fcc Ag (111)/orthorhombic Sc2S3 (001) / r2SCAN+rVV10 with HSE06 band edges (remark: this method failed a lab check: a barrier's change between two metals on one substrate) / electron barrier: 0.236 eV / hole barrier: 1.70 eV
cubic HfB12 (100)/monoclinic TaON (100) / r2SCAN+rVV10 with HSE06 band edges (remark: this method failed a lab check: a barrier's change between two metals on one substrate) / electron barrier: 0.314 eV / hole barrier: 2.76 eV
P4/mmm CoPt(100) on Cc Ga2Se3(010) / r2SCAN+rVV10 with HSE06 band edges (remark: this method failed a lab check: a barrier's change between two metals on one substrate) / electron barrier: 1.19 eV / hole barrier: 0.865 eV
Pd2Si/GaAs (110) Schottky junction / r2SCAN with HSE06 band edges (remark: this method failed a lab check: a barrier's change between two contacts on one III–V crystal; this method failed a lab check: a barrier's change between two nitrides or other such compounds on Si or Ge) / electron barrier: 0.725 eV / hole barrier: 0.501 eV
fcc Al (111)/trigonal Li2ZrF6 (10-11), fit 4 / r2SCAN+rVV10 with HSE06 band edges (remark: this method failed a lab check: a barrier's change between two metals on one substrate) / electron barrier: 0.727 eV / hole barrier: 8.26 eV
Ti (10-10)–monolayer GaTe interface / r2SCAN+rVV10 with HSE06 band edges (remark: the sheet didn't stay whole; this method failed a lab check: a barrier's change between two contacts, against spectra) / electron barrier: 1.27 eV / hole barrier: 0.850 eV
PdGe/SiGe (110) Schottky junction / r2SCAN with HSE06 band edges / electron barrier: 0.693 eV / hole barrier: 0.342 eV
HfN (100)–monolayer arsenene interface / r2SCAN+rVV10 with HSE06 band edges (remark: the sheet didn't stay whole; this method failed a lab check: a barrier's change between two contacts, against spectra) / electron barrier: 0.450 eV / hole barrier: 1.66 eV